Formula; Space group; Case; Functional; Remark; Valence band maximum below the vacuum level [eV]
La₂GaN₃; C2/c, monoclinic; (001) face, top layer N, then La, from the bulk band edges; HSE06; -; 4.59
Y₅Ru₂O₁₂; C2/m, monoclinic; (100) face, top layer Y, then Y and 2 O, from the bulk band edges; HSE06; -; 4.22
Ba₂RuO₂Se₂; C2/m, monoclinic; (111) face, top layer O, then Se, from the bulk band edges; r2SCAN; -; 4.13
La3NbO7; C2221; (110) surface, ending in O over 2 O, from the bulk band edges; r2SCAN; -; 5.85
HgCd₂S₃; Cc, monoclinic; (133̄) face, top layer HgCd₂S₃, then HgCd₂S₃, from the bulk band edges; r2SCAN+rVV10; -; 6.14
stannite Cu2CdSiTe4; I-42m; (101) surface, ending in half a plane of Cd over Te, from the bulk band edges; HSE06; -; 5.17
AgZnNiF6; C2/c; (010) surface, ending in Zn over 2 F and NiF2, from the bulk band edges; r2SCAN+U; -; 7.07
TeSe₂; C2, monoclinic; (100) face, top layer Se, then Te, from the bulk band edges; HSE06; -; 5.35
ZnRhF₅; C2/c, monoclinic; (001) face, top layer half a plane of Rh, then F, from the bulk band edges; r2SCAN; -; 7.64
Sr₂Ni(SeO₃)₃; P1̄, triclinic; (010) face, top layer O, then SrSe, from the bulk band edges; HSE06; -; 5.96
MnSb2F12; P-1; (011) surface, ending in F over F and F, from the bulk band edges; r2SCAN+U+rVV10; -; 9.39
KSmF₄; Pnma, orthorhombic; (102) face, top layer F, then KF, from the bulk band edges; HSE06; 4f levels left out; 8.97
Pr₃NS₃; Pnma, orthorhombic; (100) face, top layer S, then Pr, from the bulk band edges; r2SCAN; 4f levels left out; 4.92
Y₃ZrO₆; R3̄, rhombohedral; (011̄2) face, top layer YO₂, then Y, from the bulk band edges; HSE06; -; 3.54
AgHg₂GaS₄; I4̄2m, tetragonal; (110) face, top layer S, then 2 Hg, from the bulk band edges; HSE06; -; 6.43
BaO₃; Aea2, orthorhombic; (011) face, top layer half a plane of O, then Ba, from the bulk band edges; r2SCAN; -; 3.92
CsSnSe3; P-1; (100) surface, ending in Se over CsSnSe, from the bulk band edges; r2SCAN+rVV10; -; 5.40
Cs₂IrCl₆; Fm3̄m, cubic; (331) face, top layer 2 Cl, then CsCl, from the bulk band edges; HSE06; -; 7.11
AuIn₅Te₈; C2, monoclinic; (001) face, top layer Te, then AuIn, from the bulk band edges; HSE06; -; 5.56
NaBaPdH₃; P6₃/mmc, hexagonal; (101̄0) face, top layer half a plane of Na, then 2 H, from the bulk band edges; r2SCAN; -; 2.94
ZnBeSe2; P-4m2; (001) surface, ending in half a plane of Zn over Se, from the bulk band edges; HSE06; -; 5.66
BiAuOTe; P4/nmm, tetragonal; (111) face, top layer half a plane of Au, then Bi, from the bulk band edges; HSE06; -; 4.90
RbFeP₂O₇; P2₁/c, monoclinic; (001) face, top layer half a plane of O, then half a plane of O and Rb, from the bulk band edges; HSE06; -; 8.62
Sr₄Hf₃SnO₁₂; P1̄, triclinic; (001) face, top layer Sr₂O₂, then 2 O and HfSn, from the bulk band edges; HSE06; -; 5.16